Calculated properties

Y₆In₂CO (#225), N_O, 1/4 substitution by DFT-r2SCAN => a-axis lattice constant 9.694 angstrom, doped-site bond distance d_avg, averaged over the 6 nearest neighbours 2.412 angstrom, change in average atomic volume 0.376 %
Cu2MnZrS4 (Fmm2), Ga substituting for Mn, 1 in 4 by DFT-PBEsol => a-axis lattice constant 7.659 angstrom, lattice parameter b 7.679 angstrom, c lattice constant 10.57 angstrom, doped-site bond distance d_avg, averaged over the 4 nearest neighbours 2.332 angstrom, change in average atomic volume 0.094 %
Pd₆AlSn₂ (#189), Zn_Sn, x_Zn = 8.33% by DFT-r2SCAN => a-axis lattice constant 7.143 angstrom, c lattice constant 3.267 angstrom, doped-site bond distance d_avg, averaged over the 9 nearest neighbours 2.688 angstrom, change in average atomic volume -1.517 %
ordered Ba₀.₅Ca₀.₅Au (#123), Sr_Ca, 1/8 substitution by DFT-r2SCAN => a-axis lattice constant 3.835 angstrom, c lattice constant 7.523 angstrom, doped-site bond distance d_avg, averaged over the 8 nearest neighbours 3.206 angstrom, change in average atomic volume 1.002 %
Si₂CN₄ (#7), substitutional vanadium on the Si site, 1/8 substitution by DFT-HSE06 => a-axis lattice constant 7.346 angstrom, lattice parameter b 5.510 angstrom, c lattice constant 4.897 angstrom, doped-site bond distance d_avg, averaged over the 4 nearest neighbours 1.846 angstrom, change in average atomic volume 1.388 %
HfCuSn (#157), Zn_Cu, 1/9 substitution by DFT-r2SCAN => a-axis lattice constant 6.466 angstrom, c lattice constant 4.597 angstrom, doped-site bond distance d_avg, averaged over the 8 nearest neighbours 2.739 angstrom, change in average atomic volume 0.555 %
SrMg₂Rh (#160) by DFT-r2SCAN => a-axis lattice constant 4.606 angstrom, c lattice constant 16.95 angstrom, ρ 3.825 g/cm³, mean NN distance 2.818 angstrom, minimum nearest-neighbour distance 2.663 angstrom
Ti₂CrIr (#123) by DFT-r2SCAN => a-axis lattice constant 3.031 angstrom, c lattice constant 6.172 angstrom, ρ 9.957 g/cm³, mean NN distance 2.620 angstrom, mean bond length at the Ti site for 14-fold coordination 2.816 angstrom
copper metasilicate (CuSiO₃) (#51), Se_O (2-fold site), 1/18 substitution by r²SCAN+D3(BJ) (remark: not the ground state) => a-axis lattice constant 8.728 angstrom, lattice parameter b 2.883 angstrom, c lattice constant 4.951 angstrom, doped-site bond distance d_avg, averaged over the 2 nearest neighbours 2.216 angstrom, change in average atomic volume 10.80 %
Sc2S3 (Fddd), As substituting for S (site 1 of 2), 1 in 24 by DFT-r2SCAN => a-axis lattice constant 7.378 angstrom, lattice parameter b 10.49 angstrom, c lattice constant 22.18 angstrom, doped-site bond distance d_avg, averaged over the 4 nearest neighbours 2.705 angstrom, change in average atomic volume 0.506 %
NaH3Co2Mo2O10 (C2/m), F substituting for O (next to 1 Mo), 1 in 20 by DFT-HSE06 => a-axis lattice constant 9.376 angstrom, lattice parameter b 6.390 angstrom, c lattice constant 7.649 angstrom, average distance from the impurity site to its closest neighbour 1.964 angstrom, change in average atomic volume 0.896 %
Pb₂CdSe₃ (#164) by DFT-HSE06 => a-axis lattice constant 4.252 angstrom, c lattice constant 10.39 angstrom, ρ 7.793 g/cm³, mean NN distance 2.972 angstrom, minimum nearest-neighbour distance 2.886 angstrom
La₂CoAl₈ (#65), Hg_Al (site 3 of 3), 1/24 substitution by DFT-PBEsol => a-axis lattice constant 6.100 angstrom, lattice parameter b 6.112 angstrom, c lattice constant 11.50 angstrom, doped-site bond distance d_avg, averaged over the 3 nearest neighbours 2.663 angstrom, change in average atomic volume 1.066 %
MoBiF₆ (#148), Pb_Bi, 1/4 substitution by DFT-r2SCAN (remark: doubtful) => a-axis lattice constant 5.382 angstrom, change in average atomic volume 0.096 %
MgZrPd (#157) by DFT-r2SCAN => a-axis lattice constant 7.395 angstrom, c lattice constant 3.605 angstrom
tantalum digermanide (TaGe₂) (#180), Na_Ta, x_Na = 16.7% by DFT-r2SCAN => a-axis lattice constant 4.970 angstrom, c lattice constant 6.895 angstrom, doped-site bond distance d_avg, averaged over the 10 nearest neighbours 2.824 angstrom, change in average atomic volume 2.260 %
iridium monoboride (IrB) (#187) by DFT-r2SCAN => a-axis lattice constant 3.034 angstrom, c lattice constant 2.698 angstrom, ρ 15.67 g/cm³, mean NN distance 2.211 angstrom, minimum nearest-neighbour distance 2.211 angstrom [measured: a = 2.815, c = 2.823 Å (WC type)]
Ba₂AlSnAs (#11) by DFT-r2SCAN => a-axis lattice constant 8.068 angstrom, lattice parameter b 4.640 angstrom, c lattice constant 10.21 angstrom, ρ 4.508 g/cm³, mean NN distance 2.779 angstrom, lattice angle β of the conventional cell 107.4 degrees
zinc metagermanate ilmenite, Ag_Ge, 1/8 substitution by DFT-r2SCAN => a-axis lattice constant 5.007 angstrom, c lattice constant 13.86 angstrom, doped-site bond distance d_avg, averaged over the 6 nearest neighbours 2.073 angstrom, change in average atomic volume 1.695 %
TaPt₁₄Cu (#123), Al_Pt (site 5 of 5), x_Al = 7.14% by DFT-r2SCAN => a-axis lattice constant 5.516 angstrom, c lattice constant 7.942 angstrom, doped-site bond distance d_avg, averaged over the 12 nearest neighbours 2.758 angstrom, change in average atomic volume -0.521 %
InGa7Te3Se5 (P3m1) by r²SCAN+D3(BJ) => a-axis lattice constant 3.905 angstrom, c lattice constant 33.00 angstrom
Al₂BP₃ (#8), Cd_Al (site 1 of 4), 1/24 substitution by DFT-r2SCAN => a-axis lattice constant 19.00 angstrom, lattice parameter b 3.600 angstrom, c lattice constant 6.437 angstrom, doped-site bond distance d_avg, averaged over the 4 nearest neighbours 2.455 angstrom, change in average atomic volume 0.364 %
ordered Mg₀.₂₅Cd₀.₂₅Zn₀.₅Se (#25), In_Mg, 1/4 substitution by DFT-r2SCAN => a-axis lattice constant 4.135 angstrom, lattice parameter b 4.151 angstrom, c lattice constant 11.89 angstrom, doped-site bond distance d_avg, averaged over the 4 nearest neighbours 2.716 angstrom, change in average atomic volume 1.841 %
MnCo2CuN (P2/m), Cr substituting for Cu, 1 in 6 by DFT-r2SCAN => a-axis lattice constant 3.746 angstrom, lattice parameter b 3.746 angstrom, c lattice constant 3.886 angstrom, doped-site bond distance d_avg, averaged over the 12 nearest neighbours 2.711 angstrom, change in average atomic volume 0.851 %
Ca2PdCuP2 (P-6m2) by DFT-r2SCAN => a-axis lattice constant 4.033 angstrom, c lattice constant 8.170 angstrom
Ti₃IrO (#140), In_Ir, 1/8 substitution by DFT-r2SCAN => a-axis lattice constant 5.695 angstrom, c lattice constant 8.379 angstrom, doped-site bond distance d_avg, averaged over the 8 nearest neighbours 2.888 angstrom, change in average atomic volume 1.116 %
Nb₂TiSe₆ (#12) by r²SCAN+D3(BJ) => a-axis lattice constant 13.74 angstrom, lattice parameter b 3.494 angstrom, c lattice constant 8.663 angstrom, ρ 5.983 g/cm³, mean NN distance 2.568 angstrom, lattice angle β of the conventional cell 109.2 degrees
Ca3V2O8 (C2/m), Hf substituting for V, 1 in 8 by DFT-HSE06 => a-axis lattice constant 10.33 angstrom, lattice parameter b 5.561 angstrom, c lattice constant 6.651 angstrom, doped-site bond distance d_avg, averaged over the 4 nearest neighbours 1.949 angstrom, change in average atomic volume 4.498 %
BaCaMg (#12), Na_Ca, 1/12 substitution by DFT-r2SCAN => a-axis lattice constant 12.21 angstrom, lattice parameter b 7.092 angstrom, c lattice constant 7.429 angstrom, doped-site bond distance d_avg, averaged over the 12 nearest neighbours 3.863 angstrom, change in average atomic volume -0.627 %
Mo3Ru5 (P-6m2) by DFT-r2SCAN => a-axis lattice constant 2.741 angstrom, c lattice constant 17.54 angstrom
Ba₆SSe₅ (#12), P_Se (site 2 of 3), 1/15 substitution by DFT-r2SCAN => a-axis lattice constant 8.062 angstrom, lattice parameter b 14.05 angstrom, c lattice constant 8.117 angstrom, doped-site bond distance d_avg, averaged over the 6 nearest neighbours 3.318 angstrom, change in average atomic volume -0.018 %
tantalum diarsenide (TaAs₂) (#12), Zr_Ta, x_Zr = 16.7% by DFT-r2SCAN => a-axis lattice constant 9.416 angstrom, lattice parameter b 3.415 angstrom, c lattice constant 7.880 angstrom, doped-site bond distance d_avg, averaged over the 11 nearest neighbours 2.914 angstrom, change in average atomic volume 1.817 %